Calculated properties

With r²SCAN, we obtain for AlMo4N5 (space group P63/mmc) a ΔHf of -0.57 eV atom⁻¹. With r2SCAN+rVV10, we obtain for Si2S5 (space group P1) a ΔHf of -0.64 eV atom⁻¹. With r²SCAN, we obtain for Be2AsP3 (space group Imm2) a ΔHf of -0.29 eV atom⁻¹. With r²SCAN, we obtain for Ba2MgIrO6 (space group Fm-3m) a ΔHf of -2.32 eV atom⁻¹. Calculations on barium dimolybdate (space group P-1) (spin polarization neglected) with r²SCAN yield a ΔHf of -2.46 eV atom⁻¹. With r²SCAN, we obtain for MnNb2N3 (space group C2/m) a ΔHf of -0.99 eV atom⁻¹. Calculations on Cu2FeF6 (space group P21/c) with r2SCAN+U yield a ΔHf of -2.08 eV atom⁻¹. Calculations on YFeO2(AsO4) (space group P21/m) with r2SCAN+U+rVV10 yield a ΔHf of -2.05 eV atom⁻¹. With HSE06, we obtain for Ge2TcO6 (space group Pbcn) a ΔHf of -1.61 eV atom⁻¹. Calculations on SrNbVO6 (space group P21/c) with r²SCAN yield a ΔHf of -2.98 eV atom⁻¹. With r²SCAN, we obtain for MnBe3 (space group I4/mmm) a ΔHf of -0.08 eV atom⁻¹. Calculations on Ba3Ca2O5 (space group R-3m) with r²SCAN yield a ΔHf of -2.85 eV atom⁻¹. Calculations on YAu3P2 (space group Ibam) with r2SCAN+rVV10 yield a ΔHf of -0.53 eV atom⁻¹. Calculations on BiMnSiO5 (space group C2/c) with r²SCAN yield a ΔHf of -2.20 eV atom⁻¹. Calculations on BaScCo3 (space group R3m) with r²SCAN yield a ΔHf of 0.26 eV atom⁻¹. With r²SCAN, we obtain for Ba2TiSiO6 (space group R-3m) a ΔHf of -3.20 eV atom⁻¹.